Calculated properties

Q: What does vdW-DF3-opt1 give for tetragonal NiPt2Zr5 (space group #115) (remark: doubtful: it includes the strain energy of another functional's geometry)?
A: The excess enthalpy over a mechanical mixture of P-4m2 Zr5Pt3 and P-4m2 Zr5Ni3 is -11.80 meV atom⁻¹.